With PBEsol, we obtain for interfacial Cl in the Cu(111)/Ta-TaN(0001) coincidence interface (Ta-terminated TaN, WC structure type) (one solute atom per 0.66 nm², with TaN strained -0.6% and -0.6% to fit a 4:3 surface-cell match at 30° rotation) (remark: not checked against measurements; an idealized interface, with no sites tried inside the TaN) a segregation energy at the most stable site, relative to a substitutional site in bulk Cu (negative = favorable segregation) of -0.51 eV.
With r2SCAN, we obtain for Cl at the metal/ceramic-type coincidence boundary joining Cu(111) to the Si-terminated (111) face of 3C-SiC (most open Cu site substituted (one solute per 0.72 nm²), 13:9 commensurate cells, misorientation 13.9°, SiC strains -1.4% and -1.4%) (remark: not checked against measurements; an idealized interface, with no sites tried inside the SiC) a segregation energy ΔE_seg from a bulk Cu substitutional site (negative if bound) of -0.12 eV.
With r2SCAN, we obtain for Ag at the Cu(111)/bcc Ta(110) coincidence interface (substituting on the most compressed Cu site, one solute atom per 0.78 nm², matched at 14:10 surface cells, rotated by 10.2°, Ta strained by 3.1% and -2.7%) (remark: not checked against measurements; an idealized interface, with no sites tried inside the Ta) a segregation energy ΔE_seg from a bulk Cu substitutional site (negative if bound) of 0.10 eV.
With PBEsol, we obtain for chlorine impurity at the CSL Σ3 (111)[1-10] symmetric tilt boundary in face-centred cubic copper (solute concentration at the boundary of 1 atom/0.66 nm²) (remark: the same calculation in r2SCAN missed its lab check) a segregation energy at the most stable site, relative to a substitutional site in bulk Cu (negative = favorable segregation) of 0.00 eV.
Calculations on Ru dopant at the coincidence-site-lattice interface between Cu(111) and two stacked graphene sheets (area per solute 0.66 nm², commensurate at 12:13 surface cells, twist angle of 16.1°, in-plane strains of -1.5% and -1.5% in the graphene) with rev-vdW-DF2 (remark: not checked against measurements; an idealized interface, with no sites tried inside the graphene) yield a segregation energy at the most stable site, relative to a substitutional site in bulk Cu (negative = favorable segregation) of 0.14 eV.
Calculations on Sn at the coincidence interface of Cu(111) with N-terminated TiN(111) (one solute atom per 0.66 nm², matched at 4:3 surface cells, rotated by 30°, TiN strained by -2.4% and -2.4%) with PBEsol (remark: not checked against measurements; an idealized interface, with no sites tried inside the TiN) yield a segregation energy at the most stable site, relative to a substitutional site in bulk Cu (negative = favorable segregation) of 0.02 eV.
Calculations on Cl at the coincidence boundary between Cu (111) and Ru (0001) (A = 0.72 nm² per solute, coincidence lattice of 13:12 surface meshes, azimuthal rotation 16.1°, Ru strained by -2.7% and -2.7%) with PBEsol (remark: not checked against measurements; an idealized interface, with no sites tried inside the Ru) yield a segregation energy at the most stable site, relative to a substitutional site in bulk Cu (negative = favorable segregation) of -0.45 eV.
Calculations on V at the Cu(111)/β-Si3N4(0001) coincidence interface (most open Cu site substituted (one solute per 0.50 nm²), 9:1 commensurate cells, misorientation 0°, Si3N4 strains -0.3% and -0.3%) with r2SCAN (remark: not checked against measurements; an idealized interface, with no sites tried inside the Si3N4; the solute relaxes over 1 Å off that site) yield a segregation energy ΔE_seg from a bulk Cu substitutional site (negative if bound) of -0.15 eV.
With RPBE, we obtain for F at the coincidence interface of Cu(111) with O-terminated α-quartz SiO2(0001) (one solute atom per 0.66 nm², matched at 4:1 surface cells, rotated by 0°, SiO2 strained by 2.8% and 2.8%) (remark: not checked against measurements; an idealized interface, with no sites tried inside the SiO2) a segregation energy at the most stable site, relative to a substitutional site in bulk Cu (negative = favorable segregation) of -1.70 eV.